Compound & Space group & System & Theory & Remark & Result \\
\hline
HfTi3O8 & Immm, #71 & uniaxial strain ε = +0.8% along [100] & PET-MAD-S 1.6 (machine-learned potential) & - & elastic strain energy 0.797 meV per atom; tension-positive uniaxial stress 2.935 GPa \\
2H-barium nickelate & - & under biaxial strain of +2% in the (0001) plane, other dimensions fixed & r²SCAN & doubtful: two programs disagree under PBEsol & elastic strain energy 6.533 meV per atom \\
PtSCl2 & P-1, #2 & (100) in-plane biaxial strain of +1.2% & rev-vdW-DF2 & - & elastic strain energy 0.323 meV per atom; half-trace of the in-plane stress tensor (compression negative) 0.319 GPa \\
TaNiGa & P-62m & +2% biaxial strain in the (0001) plane, other dimensions held & PET-OMat-S (machine-learned potential) & - & elastic strain energy 12.98 meV per atom; half-trace of the in-plane stress tensor (compression negative) 6.817 GPa \\
ZrTiO4 (zirconium titanate) & Pmmm, #47 & uniaxial strain ε = -1.2% along [010] & SevenNet-l3i5 (machine-learned potential) & - & elastic strain energy 1.987 meV per atom; tension-positive uniaxial stress -4.412 GPa \\
Ga6AsP5 & C222, #21 & uniaxial strain ε = -0.8% along [010] & PET-OMat-S (machine-learned potential) & - & elastic strain energy 0.389 meV per atom; tension-positive uniaxial stress -0.703 GPa \\
Ga2SeSTe & Cc, #9 & +1.5% [010]/[001] shear strain & PET-MAD-S 1.6 (machine-learned potential) & - & elastic strain energy 0.457 meV per atom; tangential stress 0.343 GPa \\
NaAgCdSeS & P3m1, #156 & uniaxial strain ε = +3% along [1-100] & CHGNet 0.3.0 (machine-learned potential) & - & elastic strain energy 0.418 meV per atom; tension-positive uniaxial stress 0.277 GPa \\
VZnGa2 & I-4m2, #119 & uniaxial strain ε = +2.4% along [001] & PET-MAD-S 1.6 (machine-learned potential) & - & elastic strain energy 5.034 meV per atom; tension-positive uniaxial stress 4.527 GPa \\
Ti3C2As & P6_3/mmc, #194 & (10-10) in-plane biaxial strain of -1% & PET-OMAD-S (machine-learned potential) & - & elastic strain energy 2.550 meV per atom; half-trace of the in-plane stress tensor (compression negative) -3.500 GPa \\
LaAlF6 & Fm-3m & +1% uniaxial strain along [110] & rSCAN & - & elastic strain energy 0.152 meV per atom; tension-positive uniaxial stress 0.460 GPa \\
Cd2Hg4S3Se3 & Cm, #8 & (100) in-plane biaxial strain of -1.6% & Stillinger-Weber (force field) & - & elastic strain energy 3.619 meV per atom; half-trace of the in-plane stress tensor (compression negative) -1.375 GPa \\
LiAgAl2Sn2Se8 & Imm2, #44 & uniaxially strained by +1.5% along [001], zero transverse strain & PET-OMat-S (machine-learned potential) & - & elastic strain energy 1.053 meV per atom; tension-positive uniaxial stress 0.914 GPa \\
Cd4ZnS5 & I-4m2 & -0.8% biaxial strain in the (001) plane & Stillinger-Weber (force field) & - & elastic strain energy 1.185 meV per atom; half-trace of the in-plane stress tensor (compression negative) -1.009 GPa \\
C4H3N3 & Pc, #7 & uniaxially strained by +4.5% along [001], zero transverse strain & r2SCAN+D3(BJ) & - & elastic strain energy 3.225 meV per atom; tension-positive uniaxial stress 1.964 GPa \\
CuNiAl12 & R-3 & -1% uniaxial strain along [11-20] & EAM (force field) & - & elastic strain energy 0.524 meV per atom; tension-positive uniaxial stress -1.059 GPa \\